half-Heusler ZrRuTe was studied in HSE06, where its computed smallest valence-to-conduction band separation at the same k-point equals 1.82 eV.
Within HSE06, cubic Sr$_{3}$LaAsSe$_{3}$ (I-43m, #217) is found to have a computed smallest valence-to-conduction band separation at the same k-point of 1.83 eV and a computed energy gap including spin-orbit interaction of 1.73 eV.